[HSE] F3KLi2 (Immm, orthorhombic): longest K–neighbour distance in the first coordination sphere = 3.473 Å